TaNi2Si2 (tantalum nickel silicide) in I4/mmm; r2SCAN+rVV10; atomic volume: 12.6 Å3/atom